Calculated properties

| compound | case | theory | remark | calculated change in the band gap on doping (between the host-like band edges) [eV] |
|---|---|---|---|---|
| GaAs (F-43m) with S on 6.25% of the As sites (1.4×10²¹ cm⁻³) | periodic array of neutral dopants, at the undoped r2SCAN lattice, no spin-orbit coupling | LAK on r2SCAN geometries | the same calculation in HSE06 missed its lab check | -0.125 |
| 3C-SiC crystal (F-43m) with 1.8×10²¹ boron atoms per cubic centimeter incorporated on 3.7% of its silicon sites | periodic array of neutral dopants, at the undoped r2SCAN lattice, no spin-orbit coupling | LAK on r2SCAN geometries | the same calculation in HSE06 missed its lab check | -0.034 |
| InGaZnO4 (R3m) with Y on 25% of the In sites (3.1×10²¹ cm⁻³) | crystal with Ga and Zn in separate layers, periodic array of neutral dopants, at the undoped r2SCAN lattice, no spin-orbit coupling | LAK on r2SCAN geometries | the same calculation in HSE06 missed its lab check | 0.319 |
| Si3Ge (P-4m2) with P on 12.5% of the Ge sites (1.5×10²¹ cm⁻³) | ordered alloy, periodic array of neutral dopants, at the undoped r2SCAN lattice, no spin-orbit coupling | HSE06 on r2SCAN geometries | this method missed its lab check | -0.073 |
| GaN (P63mc) with Zn on 1.39% of the Ga sites (6.1×10²⁰ cm⁻³) | periodic array of neutral dopants, at the undoped r2SCAN lattice, no spin-orbit coupling | LAK on r2SCAN geometries | the same calculation in HSE06 missed its lab check | -0.066 |
| 4H polytype of SiC (P6₃mc) with tin substituted for 2.78% of its silicon atoms (1.3×10²¹ dopants per cm³) | periodic array of neutral dopants, site beside 4 C (hexagonal), at the undoped r2SCAN lattice, site symmetry 3m, no spin-orbit coupling | LAK on r2SCAN geometries | the same calculation in HSE06 missed its lab check; another form is close in energy, and other methods may prefer it | -0.030 |
| 3C-SiC crystal (F-43m) with 1.5×10²¹ nitrogen atoms per cubic centimeter incorporated on 3.12% of its carbon sites | periodic array of neutral dopants, at the undoped r2SCAN lattice, no spin-orbit coupling | LAK on r2SCAN geometries | the same calculation in HSE06 missed its lab check | -0.023 |
| ZnO (hexagonal, P63mc) with 2.78% Ti occupancy on the Zn site (1.2×10²¹ cm⁻³) | periodic array of neutral dopants, at the undoped r2SCAN lattice, no spin-orbit coupling | HSE06 on r2SCAN geometries | this method missed its lab check | -0.206 |
| SiGe (F-43m) with In on 6.25% of the Ge sites (1.5×10²¹ cm⁻³) | ordered alloy, periodic array of neutral dopants, at the undoped r2SCAN lattice, no spin-orbit coupling | r²SCAN | the same calculation in HSE06 missed its lab check | -0.147 |
| GaN (P63mc) with Be on 2.08% of the Ga sites (9.2×10²⁰ cm⁻³) | periodic array of neutral dopants, at the undoped r2SCAN lattice, no spin-orbit coupling | HSE06 on r2SCAN geometries | this method missed its lab check | -0.053 |
| β-Ga2O3 (C2/m) with H on 5.56% of the O sites (3.2×10²¹ cm⁻³) | periodic array of neutral dopants, site beside 3 Ga (1 of them tetrahedral), at the undoped r2SCAN lattice, site symmetry m, no spin-orbit coupling | r²SCAN | not checked against measurements; another form is close in energy, and other methods may prefer it; its carriers are neither clearly free nor bound | 0.512 |
| F-43m phase of GaAs with Cd-for-Ga substitution at 6.25% of the Ga positions (doping level 1.4×10²¹ cm⁻³) | periodic array of neutral dopants, at the undoped r2SCAN lattice, no spin-orbit coupling | r²SCAN | the same calculation in HSE06 missed its lab check | -0.040 |
| Al-doped Si (Fd-3m, 9.2×10²⁰ cm⁻³, 1.85 at.% substitutional Al) | periodic array of neutral dopants, at the undoped r2SCAN lattice, no spin-orbit coupling | HSE06 on r2SCAN geometries | this method missed its lab check | -0.145 |
| Si (Fd-3m) with Te on 1.85% of the Si sites (9.2×10²⁰ cm⁻³) | periodic array of neutral dopants, at the undoped r2SCAN lattice, no spin-orbit coupling | TASK on r2SCAN geometries | the same calculation in HSE06 missed its lab check | -0.102 |
| P42/mnm SnO2 containing 5.7×10²⁰ F atoms/cm³ in place of 1.04% of the O atoms | periodic array of neutral dopants, at the undoped r2SCAN lattice, no spin-orbit coupling | LAK on r2SCAN geometries | the same calculation in HSE06 missed its lab check | -0.041 |
| InAs (space group F-43m) doped with 6.6×10²⁰ cm⁻³ Be occupying 3.7% of the In sublattice | periodic array of neutral dopants, at the undoped r2SCAN+rVV10 lattice, no spin-orbit coupling | LAK on r2SCAN geometries | the same calculation in HSE06 missed its lab check | 0.023 |
| P42/mnm SnO2 containing 5.7×10²⁰ Ce atoms/cm³ in place of 2.08% of the Sn atoms | periodic array of neutral dopants, at the undoped r2SCAN lattice, no spin-orbit coupling | LAK on r2SCAN geometries | the same calculation in HSE06 missed its lab check | 0.125 |
| ZnO (space group P6_3mc) doped with 8.8×10²⁰ cm⁻³ of Ge replacing 2.08% of the Zn atoms | periodic array of neutral dopants, at the undoped r2SCAN lattice, no spin-orbit coupling | r²SCAN | the same calculation in HSE06 missed its lab check | -0.131 |
| SiGe (space group F-43m) doped with 3.7×10²⁰ cm⁻³ In occupying 1.56% of the Si sublattice | ordered alloy, periodic array of neutral dopants, at the undoped r2SCAN lattice, no spin-orbit coupling | r²SCAN | the same calculation in HSE06 missed its lab check | -0.085 |
| β-Ga2O3 (C2/m) with Mo on 2.5% of the Ga sites (9.5×10²⁰ cm⁻³) | periodic array of neutral dopants, site beside 6 O, at the undoped r2SCAN lattice, no spin-orbit coupling | r²SCAN | not checked against measurements; other states lie between the host-like edges | 0.101 |
| 3C-SiC (F-43m) with Bi on 0.926% of the Si sites (4.5×10²⁰ cm⁻³) | periodic array of neutral dopants, at the undoped r2SCAN lattice, no spin-orbit coupling | TASK on r2SCAN geometries | the same calculation in HSE06 missed its lab check | -0.004 |
| SnO2 (P42/mnm) with Cl on 1.56% of the O sites (8.6×10²⁰ cm⁻³) | periodic array of neutral dopants, at the undoped r2SCAN lattice, site symmetry mm2, no spin-orbit coupling | r²SCAN | the same calculation in HSE06 missed its lab check; another form is close in energy, and other methods may prefer it | 0.000 |
| ZnO (P63mc) with H on 6.25% of the O sites (2.6×10²¹ cm⁻³) | periodic array of neutral dopants, at the undoped r2SCAN lattice, site symmetry 3m, no spin-orbit coupling | HSE06 on r2SCAN geometries | this method missed its lab check; another form is close in energy, and other methods may prefer it | 0.250 |
| SiGe (space group F-43m) doped with 3.7×10²⁰ cm⁻³ C occupying 1.56% of the Ge sublattice | ordered alloy, periodic array of neutral dopants, at the undoped r2SCAN lattice, no spin-orbit coupling | LAK on r2SCAN geometries | the same calculation in HSE06 missed its lab check; other states lie between the host-like edges | -0.024 |
| SiGe (F-43m) with Ga on 1.56% of the Ge sites (3.7×10²⁰ cm⁻³) | ordered alloy, periodic array of neutral dopants, at the undoped r2SCAN lattice, no spin-orbit coupling | LAK on r2SCAN geometries | the same calculation in HSE06 missed its lab check | -0.039 |
| 4H polytype of SiC (P6₃mc) with aluminum substituted for 6.25% of its silicon atoms (3.0×10²¹ dopants per cm³) | periodic array of neutral dopants, site beside 4 C (hexagonal), at the undoped r2SCAN lattice, site symmetry 3m, no spin-orbit coupling | r²SCAN | the same calculation in HSE06 missed its lab check; another form is close in energy, and other methods may prefer it | -0.080 |
| heavily doped InGaZnO4 (R3m) in which 1.4×10²¹ aluminum atoms per cm³ replace 11.1% of the gallium atoms | crystal with Ga and Zn in separate layers, periodic array of neutral dopants, at the undoped r2SCAN lattice, no spin-orbit coupling | HSE06 on r2SCAN geometries | this method missed its lab check | 0.047 |
| MoS2 (2H polytype, P63/mmc) containing 7.7×10²⁰ P atoms per cm³ on 2.08% of its S lattice sites | bulk layered crystal, periodic array of neutral dopants, at the undoped r2SCAN+rVV10 lattice, no spin-orbit coupling | LAK on r2SCAN+rVV10 geometries | the same calculation in HSE06 missed its lab check | -0.076 |
| 4H polytype of SiC (P6₃mc) with arsenic substituted for 2.78% of its silicon atoms (1.3×10²¹ dopants per cm³) | periodic array of neutral dopants, site beside 4 C (quasi-cubic), at the undoped r2SCAN lattice, site symmetry 3m, no spin-orbit coupling | r²SCAN | the same calculation in HSE06 missed its lab check; another form is close in energy, and other methods may prefer it | -0.032 |
| P-4m2 Si3Ge with 3.8×10²⁰ Al atoms/cm³ occupying 1.04% of the Si positions | ordered alloy, periodic array of neutral dopants, site beside 2 Si and 2 Ge, at the undoped r2SCAN lattice, site symmetry mm2, no spin-orbit coupling | r²SCAN | the same calculation in HSE06 missed its lab check; another form is close in energy, and other methods may prefer it | -0.045 |
| B-doped diamond (Fd-3m) with [B] = 2.8×10²¹ cm⁻³ (1.56 at.% on C sites) | periodic array of neutral dopants, at the undoped r2SCAN lattice, no spin-orbit coupling | LAK on r2SCAN geometries | the same calculation in HSE06 missed its lab check | -0.132 |
| heavily doped InGaZnO4 (R3m) in which 1.4×10²¹ beryllium atoms per cm³ replace 11.1% of the zinc atoms | crystal with Ga and Zn in separate layers, periodic array of neutral dopants, at the undoped r2SCAN lattice, no spin-orbit coupling | LAK on r2SCAN geometries | the same calculation in HSE06 missed its lab check | 0.083 |